DFT results

[ωB97M-V//ωB97X-D3(BJ)] fragmentation of gaseous Zr(NH2)3 into Zr(NH2)2 and NH2⁻ upon electron capture (remark: not checked against measurements; a ground state's spin is unsure; spin-contaminated): thermodynamic threshold (T = 0 K) = 3.81 eV
[LC-ωPBE-D3(BJ)/SMD//B3LYP-D4] the aqueous oxidation of the In-P bond of In(OH)2(H2O)-PH2 (a cluster model of InP) by HO2⁻, 3 further explicit waters, etchant at 1 mol/L, multistep oxidation (remark: this method missed its lab check; includes the metal's uptake of water; the metal may hold too few waters): Gibbs energy of the third intermediate relative to the separated reactants (with the bond whole and a new group other than water on the metal after the oxidant has split, 25 °C) = -327.7 kJ/mol, Gibbs free energy of the fourth transition state (In-P bond cleavage) relative to the separated reactants at 25 °C = -320.8 kJ/mol, ΔG of the product complex vs. separated reactants (25 °C) = -344.5 kJ/mol
[transition-state theory on r2SCAN+rVV10] methylated amorphous SiO2 as a model for SiOCH, with 2.8 Si–CH3 nm⁻² and 1.4 OH nm⁻², bis(ethylcyclopentadienyl)ruthenium adsorbed on a full inhibitor layer of butylphosphonic acid (bound by BuPO3H2 + OH* → PC4H10O3* + H2O; 0.7 per nm²), surface cell area 1.45 nm², p = 10 Pa (remark: not checked against measurements; one patch of a glass that a learned potential made; the slab may have a lower form; with estimated vibrations): log10 θ_eq of the intact molecule at 250 °C, neglecting reactions = -6.5
[PBE0-D3(BJ)//ωB97X-D3(BJ)] dissociative electron attachment to gas-phase BClI yielding I⁻ and BCl (remark: not checked against measurements): thermodynamic threshold (T = 0 K) = -0.74 eV